Simulation summary

[HSE06] Nd2MgIrO6 [P21/c, #14] (remark: 4f levels left out): calculated electronic band gap = 1.52 eV
[HSE06] MgGa4O7 [C2/c, #15]: calculated electronic band gap = 4.51 eV
[r²SCAN] Zr2NbFe5B2 [P4/mbm, #127]: calculated electronic band gap = 0.00 eV
[HSE06] CaBi2O6 [P42/mnm, #136]: calculated electronic band gap = 0.94 eV
[HSE06] Na3Pa3UN8 [R-3m, #166]: calculated electronic band gap = 3.25 eV
[HSE06] Cs3Pm(PO4)2 [P-3m1] (remark: 4f levels left out): calculated electronic band gap = 6.40 eV
[HSE06] benitoite-type KMgP3O9: calculated electronic band gap = 7.01 eV
[HSE06] LiUF5 [I41/a, #88]: calculated electronic band gap = 3.34 eV